Calculated properties

sinoite (disilicon dinitride oxide), rhodium atom occupying a silicon lattice site, 1 in every 12 substituted by LAK => M_tot per cell 1 μ_B, highest spin magnetic moment among all atomic sites 0.534 μ_B
HgAl2SeTe3 (P1), neutral aluminum vacancy defect (site 1 of 2), simulation box of 35 atoms by HSE06 => M_tot per cell 1 μ_B, highest spin magnetic moment among all atomic sites 0.333 μ_B
CsNaC2 (Pbcm), neutral carbon vacancy defect (5-fold site), simulation box of 32 atoms by PBEsol (remark: doubtful: a label or description may not fit the structure that was computed) => M_tot per cell 2 μ_B
NaAg2BiBr6 (R3), Pt substituting for Na, 1 in 4 by HSE06 (remark: doubtful) => M_tot per cell 0.250 μ_B, highest spin magnetic moment among all atomic sites 0.208 μ_B
CdGa2SiO6 (P-3m1), neutral gallium vacancy defect, simulation box of 40 atoms by r2SCAN-L => M_tot per cell 3 μ_B, highest spin magnetic moment among all atomic sites 0.657 μ_B
Cd7S5Se2 (I-4m2), neutral cadmium vacancy defect (site 1 of 4), simulation box of 28 atoms by LDA (remark: doubtful: the moment doesn't fit the electron count, so bands are partly filled on this k-mesh) => M_tot per cell 0.622 μ_B, highest spin magnetic moment among all atomic sites 0.251 μ_B
Hf2SnSSe5 (P3m1), neutral selenium vacancy defect (site 2 of 5), simulation box of 36 atoms by TASK (remark: doubtful: the moment doesn't fit the electron count, so bands are partly filled on this k-mesh) => M_tot per cell 1.849 μ_B, highest spin magnetic moment among all atomic sites 0.334 μ_B
Y2VPO8 (I-4m2), fluorine atom occupying an oxygen lattice site (next to 1 P), 1 in every 24 substituted by PBEsol => M_tot per cell 1 μ_B, highest spin magnetic moment among all atomic sites 0.333 μ_B
Zn7S4Te3 (R3m), neutral zinc vacancy defect (site 3 of 7), simulation box of 42 atoms by PBEsol (remark: doubtful: the moment doesn't fit the electron count, so bands are partly filled on this k-mesh) => M_tot per cell 0.500 μ_B, highest spin magnetic moment among all atomic sites 0.090 μ_B
mercuric oxide (P3221), cobalt atom occupying a mercury lattice site, Co doping level: 16.7% by r2SCAN+rVV10 => M_tot per cell 3 μ_B, highest spin magnetic moment among all atomic sites 2.550 μ_B
SnTiO3 (P-1), gallium atom occupying a tin lattice site, 1 in every 6 substituted by LDA => M_tot per cell 1 μ_B, highest spin magnetic moment among all atomic sites 0.674 μ_B
USAs (P4/nmm), neutral arsenic self-interstitial, simulation box of 24 atoms by HISS => M_tot per cell 16.77 μ_B, highest spin magnetic moment among all atomic sites 2.390 μ_B
indium phosphate (I41/amd), neutral indium vacancy defect, simulation box of 36 atoms by r2SCAN+D3(BJ)-ATM => M_tot per cell 3 μ_B, highest spin magnetic moment among all atomic sites 0.396 μ_B
ferroelectric LiNbO3 (R3c), Te substituting for Nb, 25% Te by SCAN (remark: doubtful) => M_tot per cell 0.920 μ_B
K3NaS2O8 (P-3m1), neutral interstitial hydrogen atom, simulation box of 28 atoms by SCAN => M_tot per cell 1 μ_B, highest spin magnetic moment among all atomic sites 0.319 μ_B
Cu2HgSiS4 (Pmn21), Co substituting for Hg, 1 in 4 by BEEF-vdW => M_tot per cell 3 μ_B, highest spin magnetic moment among all atomic sites 2.226 μ_B
Hg2ZnSTe2 (P3m1), Li substituting for Hg (next to 4 Te), 1 in 8 by HSE06 (remark: doubtful: the k-mesh, or the interpolation on it, may be too coarse) => M_tot per cell 0.000 μ_B, highest spin magnetic moment among all atomic sites 0.000 μ_B
ReSSe (I-4m2), nitrogen atom occupying a sulfur lattice site, 1 in every 8 substituted by LDA (remark: doubtful) => M_tot per cell 0.000 μ_B, highest spin magnetic moment among all atomic sites 0.000 μ_B
SrCoGe2 (R-3m), neutral strontium vacancy defect, simulation box of 32 atoms by r²SCAN (remark: doubtful) => M_tot per cell 8.415 μ_B
MgVO2 (I41/amd), Ti substituting for V, 1 in 8 by PBEsol (remark: doubtful: the moment doesn't fit the electron count, so bands are partly filled on this k-mesh) => M_tot per cell 0.750 μ_B, highest spin magnetic moment among all atomic sites 2.011 μ_B
Sr2HgO2Br2 (C2/m), indium atom occupying a mercury lattice site, 1 in every 4 substituted by vdW-DF2 => M_tot per cell 0.958 μ_B, highest spin magnetic moment among all atomic sites 0.243 μ_B
Rb2NbSeCl5 (I4mm), neutral niobium vacancy defect, simulation box of 36 atoms by vdW-DF-C09 => M_tot per cell 1 μ_B, highest spin magnetic moment among all atomic sites 0.469 μ_B
copper(III) fluoride, neutral copper vacancy defect in a sheet, simulation box of 32 atoms by PBEsol (remark: doubtful: two programs disagree under PBEsol) => M_tot per cell 11 μ_B, highest spin magnetic moment among all atomic sites 1.095 μ_B
calcium orthostannate (Pbam), cadmium atom occupying a tin lattice site, 1 in every 4 substituted by r²SCAN => M_tot per cell 2 μ_B, highest spin magnetic moment among all atomic sites 0.294 μ_B
Cs3RbAu2P2 (Pm), neutral phosphorus vacancy defect (6-fold site), simulation box of 32 atoms by vdW-DF-cx (remark: doubtful: the moment doesn't fit the electron count, so bands are partly filled on this k-mesh) => M_tot per cell 0.596 μ_B, highest spin magnetic moment among all atomic sites 0.090 μ_B
Fr4TeO5 (I4), tantalum atom occupying a tellurium lattice site, 1 in every 4 substituted by PBEsol => M_tot per cell 1 μ_B
Ba2ZrTiO6 (Fm-3m), Sc substituting for Zr, 1 in 4 by r²SCAN (remark: doubtful) => M_tot per cell 0.331 μ_B, highest spin magnetic moment among all atomic sites 0.032 μ_B
antifluorite Mg2Ge (Fm-3m), Rh substituting for Mg, 3.12% Rh by PBEsol (remark: doubtful: the moment doesn't fit the electron count, so bands are partly filled on this k-mesh) => M_tot per cell 1.863 μ_B, highest spin magnetic moment among all atomic sites 0.574 μ_B
Fe2GaSi (P4/mmm), aluminum atom occupying an iron lattice site, 1 in every 16 substituted by PBEsol (remark: doubtful) => M_tot per cell 0.000 μ_B
tungsten trioxide (P4/nmm), erbium atom occupying a tungsten lattice site, Er doping level: 12.5% by DD-r2SCANH (remark: doubtful) => M_tot per cell 5.5 μ_B, highest spin magnetic moment among all atomic sites 3.403 μ_B
Ca4ZnSn2 (R-3m), arsenic atom occupying a tin lattice site, 1 in every 8 substituted by SOGGA (remark: doubtful) => M_tot per cell 0.247 μ_B, highest spin magnetic moment among all atomic sites 0.005 μ_B
CsRbLi2Br4 (Amm2), Se substituting for Br (site 2 of 3), 1 in 16 by r2SCAN+D3(BJ) => M_tot per cell 1 μ_B, highest spin magnetic moment among all atomic sites 0.627 μ_B